Calculated properties

[r2SCAN+rVV10] B4PN3 [Cm, no. 8] (remark: doubtful: it includes the strain energy of another functional's geometry): energy of mixing from BN and BP in the P63mc structure = 498.8 meV/atom
[LDA] B2PN [Pmc21, no. 26] (remark: doubtful: it includes the strain energy of another functional's geometry): energy of mixing from BN and BP in the P63mc structure = 445.2 meV/atom